| crystal | symmetry | case | measured | theory | remark | result |
|---|---|---|---|---|---|---|
| Ti2TaNbC4 | P4mm | Hf substituting for Ti (site 1 of 2), 1 in 8 | - | HSE06 | - | density of states within about 0.4 eV of the Fermi level 0.216 states/eV per atom |
| monoclinic SiSe2 | P21/c | substitutional Ir on the Si site (Ir_Si) (site 2 of 2), 1 in 8 | - | r²SCAN+D3(BJ) | doubtful | substitution energy 2.64 eV |
| tetragonal TiNbV | P4/nmm | - | - | HSE12s | - | density of states within about 0.2 eV of the Fermi level 1.084 states/eV per atom |
| tetragonal Cs2NaLiTe2 | P-4m2 | - | - | HSE06 | - | calculated band gap 3.09 eV |
| hexagonal MgO(11-20) surface | P63mc | 8.1 Å film | MgO (Fm-3m): mean surface energy = 1 J/m² (298 K, in vacuum or inert gas) | TM | doubtful: it includes the strain energy of another functional's geometry | surface energy 1.58 J/m2 |
| orthorhombic ScNbAs | Fmmm | - | - | r²SCAN | - | lattice constant a 5.501 Å; lattice constant b 5.502 Å; lattice constant c 14.62 Å; density 6.389 g/cm³; mean distance to the nearest neighbour 2.762 Å; mean distance from As to its 9 nearest neighbours 2.794 Å |
| fluorite-type PtSn2 | - | - | - | HSEsol | - | density of states within about 0.4 eV of the Fermi level 0.283 states/eV per atom |
| monoclinic Rb3KAg2Sb2 | Pm | substitutional Ge on the Sb site (Ge_Sb) (site 2 of 2), 1 in 8 | - | HISS | doubtful | calculated widest gap near the Fermi level 0.973 eV |
| hexagonal V4InAlC2(11-20) surface | P-6m2 | 5.9 Å film | - | HSEsol | doubtful: it includes the strain energy of another functional's geometry | surface energy 2.79 J/m2 |
| monoclinic Sc2In3AlN6 | P2/m | substitutional P on the N site (P_N) (next to 2 Al, 3 In and 1 Sc), 1 in 12 | - | HSE06 | doubtful: it includes the strain energy of another functional's geometry | substitution energy 2.21 eV |
| orthorhombic ZrMoN2 | Pnma | - | - | PET-MAD-S 1.6 (machine-learned potential) | - | volume 11.0 Å³/atom |
| monoclinic RbGeBr2I | P21/m | - | - | DD-r²SCANH | - | calculated widest gap near the Fermi level 4.617 eV; calculated gap between filled and empty levels 4.617 eV |
| Co7B3 | P63mc | - | - | BEEF-vdW | - | density of states within about 0.4 eV of the Fermi level 0.997 states/eV per atom; spin polarisation near the Fermi level -57.40 %; largest spin moment on one atom 1.227 μB |
| Fe11Si5 | Pm-3m | Sb substituting for Si (site 2 of 3), 5% Sb | - | r²SCAN | - | lattice constant a 5.561 Å; mean distance from the doped site to its 8 nearest neighbours 2.520 Å; change in volume per atom 1.421 % |
| tetragonal ZnAs2(001) surface | P43212 | 14.5 Å film | - | HSEsol | - | electron affinity 3.38 eV |
| trigonal Co3Si2Ge | P-3m1 | - | - | r²SCAN+SOC | - | magnetic moment 0.46 μB/atom |